First-principles data

TASK predicts that F1 K3 O4 Se1 (P-43m) has an electron effective mass of 1.44 electron masses.

HSE12s gives Ca1 Cu2 Se2 (P-3m1) an electron effective mass of 0.16 electron masses.

DFT-HSE06 gives SrB2O3F2 (P31m) an electron effective mass of 0.50 electron masses.

DFT-PBEsol predicts that F6 Ga1 In1 Ni1 (P312) has an electron effective mass of 3.69 electron masses.

HISS gives C6H4F8N2O6 (P-1) (at 2 gigapascals) (remark: doubtful) an electron effective mass of 5.79 electron masses.

GLLB-SC predicts that Cd1 Pb1 S2 (P3m1) (at 2 gigapascals) has an electron effective mass of 0.45 electron masses.

rVV10 predicts that C2P4O4Se3 (C2/c) (remark: doubtful) has an electron effective mass of 0.96 electron masses.

DFT-PBEsol gives RbLi2YCl6 (R-3) (remark: doubtful) an electron effective mass of 2.00 electron masses.

DFT-r2SCAN predicts that Au1 Cs5 O2 Te1 (P4/mmm) (+1.5% axial strain along [001] at fixed cross-section) (remark: doubtful) has an electron effective mass of 1.06 electron masses.

r2SCAN+D3(BJ) gives C5H13O3P (P21/c) (at 2 GPa) (remark: doubtful) an electron effective mass of 1.17 electron masses.

DFT-HSE06 predicts that CsZnP (P-6m2) has an electron effective mass of 0.20 electron masses.

LMBJ predicts that Al1 In1 S2 Se1 (Cmc2_1) has an electron effective mass of 0.43 electron masses.

DFT-r2SCAN predicts that Pb3HgTe4 (P1) has an electron effective mass of 0.25 electron masses.

r2SCAN+rVV10 gives Ga2Te2S3 (C2/m) an electron effective mass of 0.37 electron masses.

DFT-HSE06 predicts that As1 B6 P3 Sb2 (P3m1) has an electron effective mass of 0.33 electron masses.

r2SCAN+D3(BJ) gives C18H8Se4 (P21/c) (on the lattice of C18H8S4) an electron effective mass of 2.50 electron masses.

r2SCAN+SOC gives magnesium ditantalate (P4_2/mnm) (+1.5% uniaxial deformation along [110]) an electron effective mass of 1.64 electron masses.

PBEsol+D3 gives Ba1 Ca2 S8 Sr1 (P422) an electron effective mass of 0.54 electron masses.

SCAN predicts that Al1 As4 Ga5 P2 (Pmm2) (+5.4% shear, axes [010] and [001]) has an electron effective mass of 0.17 electron masses.

GLLB-SC predicts that As3 B7 Sb4 (R3) has an electron effective mass of 0.30 electron masses.

rVV10 gives C6H12P2O8 (P-1) an electron effective mass of 1.63 electron masses.

HISS predicts that Al2 N4 Sn1 Zn1 (Pm) has an electron effective mass of 0.27 electron masses.

DFT (LDA) gives C16H30Si2 (P-1) (at 1.5 gigapascals) (remark: doubtful) an electron effective mass of 4.11 electron masses.

GLLB-SC predicts that tetragonal strontium zirconium trioxide (I4/mcm) (at 3 gigapascals) has an electron effective mass of 0.76 electron masses.